Simulation summary

Calculations on tetragonal LuSiGeTaO₈ [I-4m2, #119] with HSE06 hybrid DFT yield a theoretical band gap of 5.13 eV.
With DFT (PBE), we obtain for rhombohedral Ga₂B₃N₄As [R3m, #160] ((0001) biaxial strain, ε = +2.4%) a density of states within about 0.2 eV of the Fermi level of 0.122 states/eV per atom.
Calculations on orthorhombic NiMnCsF₆ [Imma, #74] with PBE+U yield a net moment of 0.22 μB per atom.
Calculations on KLaTiNbO6 [F-43m] (+1.6% uniaxial strain along [111]) with DFT (PBEsol) yield a lattice constant a of 7.912 Å, a density of 5.564 g/cm³, a mean distance to the nearest neighbour of 2.115 Å, a shortest distance from O to its first shell of neighbours of 1.958 Å, a longest distance from O to its first shell of neighbours of 1.999 Å and a mean transverse strain of -0.438 %.
With PBE+D3(BJ), we obtain for orthorhombic BiCuSe₂ [Pmmn, #59] ((010) biaxial strain, ε = +1.6%) a lattice constant a of 4.008 Å, a lattice constant b of 4.069 Å, a lattice constant c of 11.43 Å, a density of 7.667 g/cm³, a mean distance to the nearest neighbour of 2.691 Å and a shortest distance from Bi to its first shell of neighbours of 2.973 Å.
Calculations on orthorhombic Zn₂CdTe₃ [C222₁, #20] ((100) biaxial strain, ε = +2.25%) with r2SCAN meta-GGA yield a lattice constant a of 6.111 Å, a lattice constant b of 19.14 Å, a lattice constant c of 6.394 Å, a density of 5.558 g/cm³, a mean distance to the nearest neighbour of 2.699 Å and a shortest distance from Zn to its first shell of neighbours of 2.669 Å.
Calculations on MgZr2N3Cl [P4/mmm] with AM05 (remark: doubtful) yield a density of states within about 0.2 eV of the Fermi level of 0.140 states/eV per atom.
With r²SCAN+D3(BJ)-ATM, we obtain for rhombohedral TaBiCs₄Cl₁₂ [R-3m, #166] ((0001) biaxial strain, ε∥ = +1%, ε⊥ = 0) (remark: doubtful: the result may have an error that comes from the set-up or the analysis) a mean electron mass of 4.19 electron masses.
With DFT (PBE), we obtain for tetragonal potassium hexabromostannate(IV) [P4/mnc, #128] ((001) biaxial strain, ε = -1.2%) a strain normal to the (001) plane of 1.130 %.
With r2SCAN meta-GGA, we obtain for cubic titanium monosulphide [F-43m, #216] (remark: doubtful: it includes the strain energy of another functional's geometry) an energy relative to the R-3m structure of 375.9 meV/atom.
In the lab, CuBiSeO (P4/nmm) shows a = 3.927, c = 8.929 Å (ZrCuSiAs type) and a density of 8.9 g/cm³ (ZrCuSiAs type, 298 K, theoretical density from lattice parameters). With DFT (PBE), we obtain for tetragonal CuBiSeO [P4/nmm, #129] a lattice constant a of 3.955 Å, a lattice constant c of 9.098 Å, a density of 8.576 g/cm³, a mean distance to the nearest neighbour of 2.440 Å, a shortest distance from Cu to its first shell of neighbours of 2.528 Å and a longest distance from Cu to its first shell of neighbours of 2.797 Å.
With DFT (PBE), we obtain for orthorhombic Cu₂SrBaO₄ [Amm2, #38] (-1.6% [100] uniaxial strain) a volume of 15.9 Å³ per atom.
With DFT (PBEsol), we obtain for cubic elemental selenium [Pm-3m, #221] ((001) biaxial strain, ε = +3.6%) (remark: doubtful) a mean Fermi velocity of 14.72 10⁵ m/s and an energy relative to the unstrained cell of 28.02 meV/atom.
With rigid-ion Morse (force field), we obtain for orthorhombic Sn₂Li₂O₅ [Ccc2, #37] a shear modulus (Hill average) of 10.63 GPa, a Young's modulus (Hill average) of 29.74 GPa, a Poisson's ratio (Hill average) of 0.399, a longitudinal speed of sound in a polycrystal of 4.029 km/s, a transverse speed of sound in a polycrystal of 1.652 km/s and an elastic Debye temperature of 222.3 K.
Calculations on monoclinic Ge₂Sb₂S₅ [Cm, #8] (+0.8% [001] uniaxial strain) with r2SCAN meta-GGA (remark: doubtful: the cells may differ in a second way, such as a distortion that only some of them made, so their differences needn't come from the stated change) yield a volume of 24.0 Å³ per atom.
Calculations on tetragonal TaAlPb₂O₆ [P4/mmm, #123] (shear strain of +4.5% between the [001] and [110] directions) with DFT (PBE) yield a hole mass (harmonic mean over directions) of 0.463 m_e.
Calculations on rhombohedral In₂Sc₂YN₅ [R-3m, #166] ((0001) biaxial strain, ε = +1.6%) with DFT (PBEsol) yield a hole mass (harmonic mean over directions) of 0.411 m_e, an energy relative to the unstrained cell of 7.820 meV/atom and a mean in-plane stress, positive in tension of 6.319 GPa.
Calculations on Ta3Nb4N7 [I4mm] with DFT (PBE) yield a density of states within about 0.4 eV of the Fermi level of 0.459 states/eV per atom and an energy relative to the I4/mmm order with 57% unlike pairs of 4.602 meV/atom.
As measured, GaCo2Mn (Fm-3m) has an ordered moment of 3 μB (L21, for Mn). With DFT (PBEsol), we obtain for Heusler GaCo₂Mn a density of states within about 0.2 eV of the Fermi level of 0.545 states/eV per atom, a mean Fermi velocity of 1.939 10⁵ m/s, a spin polarisation near the Fermi level of 75.83 % and a largest spin moment on one atom of 2.574 μB.
With DFT (PBEsol), we obtain for YAgSTe [Pmm2] (+2% biaxial strain in the (001) plane, other dimensions held) an energy relative to the unstrained cell of 6.911 meV/atom and a mean in-plane stress, positive in tension of 2.403 GPa.
Calculations on monoclinic Ni₇CoSiGe₇ [Cm, #8] with DFT (PBEsol) yield an energy of formation of -0.40 eV per atom.
With rVV10, we obtain for monoclinic Sc₃B₄N₇ [Cm, #8] (at a pressure of 2 GPa) a theoretical smallest direct gap of 0.785 eV.
Calculations on chalcopyrite MgSiP2 [I-42d] with PBE+D3 yield a mean electron mass of 0.35 electron masses.
Calculations on cubic Ga₄SnCdO₈ [F-43m, #216] with GFN1-xTB (tight binding) yield an elastic constant C11 of 108.5 GPa, an elastic constant C12 of 96.36 GPa and an elastic constant C44 of -44.77 GPa.